Computed values

- near-interfacial oxygen vacancy in the SiO2/GaN(1-100) system, a-SiO2 side, 0.7 Å from interface 1, local coordination 1 Ga + 1 Si: r2SCAN (remark: one site in one model; one charge is only metastable; the same calculation in HSE06 missed its lab check) energy of the +2/+1 transition level relative to the valence-band edge of GaN -0.25 eV
- V_N–H pair near the Al2SiO5/GaN(0001) heterointerface, N-face GaN(000-1)/Al2SiO5, interface no. 2, 0.8 Å on the GaN side: TASK (remark: one site in one model; the passivant doesn't stay bonded at the defect; includes a wider rearrangement of the stack; its depth differs with its charge; the same calculation in HSE06 missed its lab check) energy of the +2/0 transition level relative to the valence-band edge of GaN 1.87 eV